We ran r²SCAN on hafnium nitride iodide (HfNI) in R-3m and found that its calculated band gap is 1.21 eV. We ran GGA-PBEsol on the (110) surface of Cu2InAl3 in Fmm2 (4.3 Å film) and found that its mean distance to the nearest neighbour is 2.515 Å, its distance between the film's outermost nuclei is 3.219 Å and its shortest distance between two atoms is 2.427 Å. When Ta2Se4S in Cm is calculated with PBE+D3(BJ), the mean distance from S to its 2 nearest neighbours is 2.386 Å and the mean distance from Se to its 2 nearest neighbours is 2.569 Å. We ran GGA-PBEsol on ordered Si0.625Ge0.375 in P-43m and found that its density is 3.524 g/cm³, its mean distance to the nearest neighbour is 2.380 Å, its lattice constant a is 5.527 Å, its mean distance from Ge to its 4 nearest neighbours is 2.402 Å and its mean distance from Si to its 4 nearest neighbours is 2.388 Å. When Ga5P2As3 in Imm2 is calculated with GGA-PBEsol, the bulk modulus is 75 GPa. We ran GGA-PBE on LiMgVO4 in Cmcm and found that its formation energy is -2.55 eV/atom. When Ag substituting for Au in CaAu2Cd in Fm-3m (1 in 16) is calculated with r²SCAN, the density of states within about 0.4 eV of the Fermi level is 0.355 states/eV per atom. We ran GGA-PBE on the (100) surface of PdNi5 in C2/m (6.2 Å film) and found that its magnetic moment is 0.66 μB/atom. When a nanosheet of tungsten disulfide (WS2) is calculated with r²SCAN, the lattice constant a is 3.183 Å, the mean distance to the nearest neighbour is 2.410 Å, the height between the outermost atoms is 3.120 Å and the mean distance from S to its 3 nearest neighbours is 2.410 Å. When a (110)-oriented slab of NaBi (slab thickness ca. 12 Å, Miller indices {100} in the underlying cubic lattice, Li substitution at the outermost Na positions) is calculated with r²SCAN, the work function is 4.13 eV. We ran GGA-PBE on the neutral In self-interstitial in ordered In0.5Al0.5N in Pmn2_1 (vs. pure elements, 32 atoms/cell) and found that its formation energy is 7.55 eV. When Cr2MnO4 in I4_1/amd is calculated with LAK, the largest spin moment on one atom is 4.378 μB. When a neutral Nb antisite on the Hf site (site 3 of 4) in Hf4ZrNbN6 in P3m1 (36 atoms/cell) is calculated with r²SCAN, the mean outward shift of the defect site's first shell of neighbours is 0.053 Å and the largest shift of a host atom is 0.093 Å. We ran GGA-PBEsol on Hf2Zr4TiNbO16 in Imm2 and found that its formation energy is -3.35 eV/atom. When a GaAlO3(0001) slab in R-3 (film thickness 17.9 Å) is calculated with WC, the ionization potential is 6.63 eV. We ran rVV10 on ZnWO4 in C2/c and found that its formation energy is -2.07 eV/atom. When ZnWO4 (P2/c) is measured, the formation enthalpy is -293 kcal/mol (298 K).